Computed values

[B3LYP-D4/C-PCM] first transition state in GaN etching by aqueous HF with H3O⁺, modeled as Ga-N bond breaking in the GaF2(H2O)-NHGa(OH)2(H2O) cluster, 3 further explicit waters, etchant at 1 mol/L, its parts already together, a path on which the metal first binds the new group; at this point: Ga-F forms and H transfer: Ga-N distance (bond to the leaving group) = 1.944 Å, magnitude of the imaginary frequency = 80 cm-1, Ga-F distance (forming bond) = 2.624 Å, angle between the forming bond and the bond to the leaving group = 77 degrees